Calculated properties

The reaction O-TaCl4* + H2 → O-TaHCl3* + HCl (co-reactant's ligand exchange; following O-H* + TaCl5 → O-TaCl4* + HCl; the grafted Ta is bonded to one O and one OH of the surface) on α-cristobalite SiO2(101) with 4.9 single silanols per nm² (1.63 nm² cell) was studied in r2SCAN+rVV10, where its zero-point energy correction to the activation barrier from the adsorbed state equals 0.05 eV, its ΔZPE‡ relative to the separated reactants equals 0.09 eV, its ZPE(adsorbed pre-reaction complex) − ZPE(separated reactants) equals 0.04 eV and its ZPE correction to the reaction energy from separated reactants to separated products equals 0.06 eV.